DFT results

formula & case & method & remark & result \\
\hline
amorphous mixed oxide of indium, gallium and zinc in the atomic proportions 10:1:1 & O atom (bonded to 3 In at 2.06 to 2.14 Å), defect-free, quenched sample 7 & LAK on r2SCAN geometries & such values missed their lab check; a learned potential made the glass & quadrupole coupling C_Q of ¹⁷O -3.48 MHz \\
glassy Ga$_2$O$_3$ & O atom (bonded to 3 Ga at 1.84 to 1.98 Å) (the lower in coupling of 2 such), defect-free, quenched sample 5 & LAK on r2SCAN geometries & such values missed their lab check; a learned potential made the glass & quadrupole coupling C_Q of ¹⁷O 4.52 MHz \\
indium zinc oxide (amorphous, 5 In per 1 Zn) & O atom (bonded to 4 In at 2.05 to 2.47 Å) (the lower in coupling of 2 such), defect-free, quenched sample 7 & r2SCAN with semicore states & such values missed their lab check; a learned potential made the glass & quadrupole coupling C_Q of ¹⁷O -3.30 MHz \\
amorphous mixed oxide of indium, gallium and zinc in the atomic proportions 2:3:1 & O atom (bonded to 2 Ga; to 1 In and 2 Ga without the defect; 2.96 Å from the defect) at interstitial H (charge -1; as a hydroxyl; nearest metals Ga at 2.5 Å, In at 2.7 Å, Ga at 2.9 Å, In at 2.9 Å and Ga at 3.1 Å) & r2SCAN meta-GGA & such values missed their lab check; a learned potential made the glass; metals trap two of the electrons, and in HSE06 such forms are almost never as stable as charge +1 & quadrupole coupling C_Q of ¹⁷O 4.59 MHz; field-gradient asymmetry η 0.71 \\
amorphous mixed oxide of indium, gallium and zinc in the atomic proportions 1:4:1 & O atom (bonded to 1 In, 1 Ga and 1 Zn at 1.82 to 2.08 Å), defect-free, quenched sample 8 & r2SCAN with semicore states & such values missed their lab check; a learned potential made the glass & quadrupole coupling C_Q of ¹⁷O 4.84 MHz \\
gallium zinc oxide (amorphous, 1 Ga per 5 Zn) & O atom (bonded to 4 Zn at 1.92 to 2.07 Å), defect-free, quenched sample 3 & LAK on r2SCAN geometries & such values missed their lab check; a learned potential made the glass & quadrupole coupling C_Q of ¹⁷O 3.35 MHz \\
indium zinc oxide (amorphous, 1 In per 1 Zn) & O atom (bonded to 2 In and 1 Zn; 3.57 Å from the defect) at an O vacancy holding one H (charge +1; as H on metal; the missing O was bonded to 2 In and 2 Zn; nearest metals Zn at 1.9 Å, In at 2.1 Å, In at 2.2 Å, Zn at 2.3 Å and Zn at 3.0 Å) & LAK on r2SCAN geometries & such values missed their lab check; a learned potential made the glass & quadrupole coupling C_Q of ¹⁷O 4.57 MHz \\
indium gallium oxide (amorphous, 1 In per 5 Ga) & O atom (bonded to 1 In and 2 Ga at 1.85 to 2.16 Å), defect-free, quenched sample 4 & r2SCAN with semicore states & such values missed their lab check; a learned potential made the glass & quadrupole coupling C_Q of ¹⁷O 5.90 MHz \\